Simulation summary

indium phosphide (InP), arsenic substitutional on indium, total magnetization (μB): 1 for q = +1, 0 for q = 0 by r²SCAN (remark: such energies were too low in their lab check) -> vertical emission energy for radiative capture of an electron by the defect in charge state +1 0.22 eV, vertical photoionization energy for electron emission from charge state 0 0.56 eV, vertical optical emission energy, defect to valence band, charge 0 before capture 0.47 eV, vertical photoionization energy for hole emission from charge state +1 0.81 eV
bare Re(0001), ordered monolayer of the carboxylic acid C9H18O2 (R-COOH → RCOO* + ½ H2, R = octyl), 5.08 molecules per nm², 1 per cell by optB88-vdW on rev-vdW-DF2 geometries (remark: not checked against measurements) -> grafting energy per molecule from the vapour onto the ungrafted surface (favourable when negative) -2.40 eV
tungsten (W) [Pm-3n], Zn impurity by RPBE on r2SCAN geometries (remark: the same calculation in r2SCAN missed its lab check) -> equilibrium interstitial diffusion activation energy Q, measured from its lowest-energy site 5.83 eV
amorphous Si2N2O surface bearing 1.7 NH2 groups, 3.4 OH groups and 3.4 NH groups per square nanometer, etch step (*N)(*O)2Si(NH2) + HF(g) → (*O)2SiF(NH2) + *NH (HF breaking the Si-N back bond, with a neighbouring group of the surface as the proton's relay), reacting Si: initial d(Si-O) = 1.63, 1.64 Å, d(Si-N) = 1.71, 1.72 Å, 1.72 Å bond broken, 1.18 nm² supercell by r2SCAN+rVV10 (remark: its edge-sharing tetrahedra may be unusually reactive; one patch of a glass that a learned potential made; one site of one small amorphous model; the surface is metastable, as it has a lower form) -> change in the slab's outward dipole per simulation cell from the unreacted surface to the products before desorption 0.09 e Å
cleavage of ZrHBr3* into ZrBr3* + H* on a D0₂₃ ZrAl3(110) slab terminated by Al by harmonic transition-state theory on optB88-vdW//rev-vdW-DF2 (remark: the same calculation in rev-vdW-DF2 missed its lab check on barriers) -> log10 k_fwd (s⁻¹) at 200 °C 6.6, log10 k_fwd (s⁻¹) at 300 °C 7.8, log10 k_fwd (s⁻¹) at 400 °C 8.7, log10 of the site-normalized backward rate constant in s⁻¹ at unit coverages, 300 °C 11.9
amorphous oxide with a metal composition of In:Ga:Zn = 1:3:6, Zn atom (bonded to 4 O at 1.93 to 2.19 Å), non-defective cell, melt-quench realization 5 by r²SCAN (remark: such values missed their lab check; a learned potential made the glass) -> zinc-67 quadrupolar coupling C_Q 24.8 MHz, asymmetry η_Q of the quadrupole coupling tensor 0.25
hydroxylated (0001) surface of α-Al2O3 at a bridging OH coverage of 15.3 nm⁻², band of the umbrella of CH3 bonded to C (one mode per cell) at the reacting site after the step O-H* + Si(nPr)Cl3 → O-Si(nPr)Cl2* + HCl, A_cell = 1.4 nm² by PBEsol (remark: such values missed their lab check in r2SCAN+rVV10; the product may have lower forms) -> harmonic frequency 1334 cm⁻¹
an S vacancy with added 2 F near the interface of amorphous HfO2 on monolayer MoS2, 1.5 Å into the monolayer MoS2 from interface 1 by HSE06+D3(BJ) (remark: one site in one model) -> total spin magnetic moment (q = -1) 1 μB, Hirshfeld spin moment of the Mo atom carrying the most spin, charge state -1 0.79 μB
zb AlN with 2.08% anion substitution by P, σ = 0, Al48PN47 supercell by r2SCAN+rVV10 (remark: not checked against measurements) -> energy difference from the wurtzite phase, E − E_wurtzite 44.9 meV per formula unit
interstitial carbon close to the interface of SiO2 with the (1-100) face of 4H-SiC, 1.0 Å past interface 1 into the amorphous SiO2, for q = +2 bound to 1 C + 1 O, for q = -2 bound to 1 O by HSE06 (remark: one site in one model; its rebonding leaves an atom further out short of a bond) -> total spin magnetic moment (q = -1) 1 μB, d(C–O), shortest bond of the C atom, q = -1 1.182 Å, IAO charge on the carbon atom (q = -1) 0.27 e, Hirshfeld spin moment of the C atom carrying the most spin, charge state -1 0.47 μB
reaction MoOCl4(g) + Si2Cl6(g) + 6 H2(g) → MoSi2(s) + 10 HCl(g) + H2O(g) by RPBE//rev-vdW-DF2 (remark: this method missed its lab check, putting depositions too far uphill) -> electronic energy change of the reaction, ΔE 3.29 eV, reaction free energy ΔG(T = 200 °C, p_i = 1 bar for each gas) 1.24 eV, reaction free energy ΔG(T = 300 °C, p_i = 1 bar for each gas) 0.78 eV, reaction free energy ΔG(T = 400 °C, p_i = 1 bar for each gas) 0.33 eV
homogeneous gas reaction in which Ru(CH2CHCH2)2 oxidatively adds NH3 to afford RuH(CH2CHCH2)2(NH2) by ωB97X-D3(BJ) -> entropy of activation at 298 K and 1 bar (singlet pathway, from separated reactants) -161.3 J/(mol K), ZPE(TS) − ΣZPE(isolated reactants) for the singlet path 4.3 kJ mol⁻¹
amorphous SiO2 with 1.4 free OH per nm², etch step (*O)3Si(OH) + HF(g) + HF(g) → (*O)3SiF + HF(g) + H2O(g) (HF replacing OH, with a second HF as the proton's relay), at the Si that starts bonded to O at 1.62, O at 1.64, O at 1.64 and O at 1.66 Å, whose 1.62 Å bond breaks, 1.45 nm² cell by transition-state theory on rev-vdW-DF2//r2SCAN+rVV10 (remark: r2SCAN+rVV10 missed its lab check on barriers; one patch of a glass that a learned potential made; one site of one small amorphous model; other bonds change too; the surface is metastable, as it has a lower form) -> log10(k/s⁻¹) for barrier crossing from the adsorbed state at 25 °C -2.5, log10(k/s⁻¹) for barrier crossing from the adsorbed state at 250 °C 3.5, log10(k/s⁻¹) for barrier crossing from the adsorbed state at 600 °C 6.6
cubic yttrium oxide [Ia-3], pair made of a silicon substitutional on yttrium and an aluminum substitutional on yttrium, charge 0, spin 1/2, on the Y site with 6 O at a mean 2.28 Å and the Y site with 6 O at a mean 2.28 Å, about C1 symmetry, nucleus: Al with 5 O at 1.84 to 2.08 Å, part of the defect, 5.55 Å from the atom with the most spin by HSE06 (remark: this charge is never the stable one; the isotropic part lacks core polarization) -> ²⁷Al principal hyperfine constant A_ii (smallest in magnitude) 1.84 MHz, principal ²⁷Al hyperfine coupling of second-largest magnitude 1.87 MHz, aluminum-27 A-tensor principal value with the largest magnitude 2.06 MHz
Nd-doped layered hexagonal AlN (4.17% of cation sites, layers held flat), 0 GPa, Al46Nd2N48 quasirandom supercell, single configuration by PBEsol (remark: not checked against measurements) -> lattice constant a 3.335 Å, unit-cell dimension along the c axis 4.227 Å
product complex for the gas-phase ligand-exchange reaction Zr(CH3)F3 + Al(CH3)3 → Zr(CH3)2F2 + Al(CH3)2F, total electron spin 0 by ωB97X-D3(BJ) -> r(Al–F) for the bond made in the reaction 1.81 Å, Mayer bond order (MBO) of the Al–F bond created during the reaction 0.59
dissociation of adsorbed SiH3N(C(CH3)(NCH(CH3)2))(CH(CH3)2) into adsorbed iPr-amd and adsorbed SiH3 on Co/Si-terminated CoSi2(110), iPr-amd: N,N'-diisopropylacetamidinate by harmonic transition-state theory on r2SCAN+rVV10//rev-vdW-DF2 (remark: the same calculation in rev-vdW-DF2 missed its lab check on barriers; a lower, chelated state may have been missed; the path may rise further; it probably has a faster way to split; only an estimate, as no saddle converged) -> log10 k_fwd (s⁻¹) at 200 °C 12.5, log10 k_fwd (s⁻¹) at 300 °C 12.4, log10 k_fwd (s⁻¹) at 400 °C 12.4
amorphous indium-zinc oxide (5:1 In:Zn), O atom (bonded to 3 In and 1 Zn; 3.57 Å from the defect) at interstitial H (charge +1; as a hydroxyl; nearest metals In at 2.6 Å, In at 2.6 Å, In at 2.6 Å, In at 2.8 Å and In at 3.4 Å) by LAK on r2SCAN geometries (remark: such values missed their lab check; a learned potential made the glass; the sign means little, as η is near 1) -> ¹⁷O C_Q -2.37 MHz
bare (111)-oriented iridium surface, ordered monolayer of the thiol C11H22S (R-SH → RS* + ½ H2, R = undec-10-enyl), molecular coverage 4.49 nm⁻², 2 per periodic cell by BEEF-vdW on rev-vdW-DF2 geometries (remark: not checked against measurements) -> work function of the bare surface 5.72 eV
reaction Ru(C6H6)(chd)(g) + Al(C2H5)3(g) → RuAl(s) + 2 C6H6(g) + 3 C2H4(g) + 5/2 H2(g), chd: 1,3-cyclohexadiene by CCSD(T) with measured sublimation enthalpies and rev-vdW-DF2's formation energy of the solid -> heat of reaction at 298 K (ΔH) 0.20 eV
amorphous oxide with a metal composition of In:Ga:Zn = 2:3:1, O atom (neighbours Ga at 1.94 Å (which has 4 O), Zn at 2.05 Å (4 O), In at 2.20 Å (6 O), In at 2.22 Å (5 O); 2.48 Å from the defect) at an O vacancy holding one H (charge -1; as H on metal; the missing O was bonded to 1 In and 2 Ga; nearest metals In at 1.8 Å, Ga at 1.8 Å, Ga at 2.4 Å, Zn at 2.8 Å and In at 2.9 Å) by r²SCAN (remark: such values missed their lab check; a learned potential made the glass; metals trap two of the electrons, and in HSE06 such forms are almost never as stable as charge +1) -> ¹⁷O C_Q 2.52 MHz, asymmetry η_Q of the quadrupole coupling tensor 0.27
H interstitial in 1:2:4 (Ga:Sn:Zn) amorphous Ga-Sn-Zn oxide, defect charge -1, H bridging Ga and Zn at 1.71 and 1.73 Å respectively, H to nearest O 2.47 Å by r²SCAN (remark: a learned potential made the glass; this method's wavenumbers just missed their lab check) -> harmonic ν_max of H 1384 cm⁻¹, net atomic charge of H from Bader analysis -0.45 e
shorted MIM capacitor with a wurtzite Al0.67Sc0.33N(0001) dielectric and Mo(110) electrodes, 8 cation planes thick, ordered alloy with zigzag chains of the rarer cation, bcc Mo strained to fit the film, abrupt single-domain model, with Nb in place of the metal of the electrode's first plane at its top interface, polarized toward the top interface by PBEsol with a finer k-mesh on r2SCAN+rVV10 geometries (remark: the same calculation in HSE06 missed its lab check) -> Schottky barrier for electrons Φ_Bn (P away from the contact) 0.81 eV, E_C − E_F at the interface that the polarisation points towards 1.12 eV, p-type Schottky barrier with polarisation pointing away from the interface 2.04 eV, p-type SBH (polarization into the interface) 1.74 eV
Ru(10-10) with 1.1×10¹⁴ Cl/cm² on its terrace, etch step *RuCl2 + *Cl → RuCl3(g) (the Ru is an adatom, and takes Cl from the terrace), A = 0.92 nm² per surface cell by transition-state theory on rev-vdW-DF2//r2SCAN+rVV10 (remark: not checked against measurements; its electronic state is in doubt; r2SCAN+rVV10's magnetism here may be an artefact; the products lie above the transition state) -> decimal logarithm of the rate constant for surmounting the barrier (s⁻¹) at T = 25 °C 4.8, decimal logarithm of the rate constant for surmounting the barrier (s⁻¹) at T = 250 °C 8.2, decimal logarithm of the rate constant for surmounting the barrier (s⁻¹) at T = 600 °C 10.0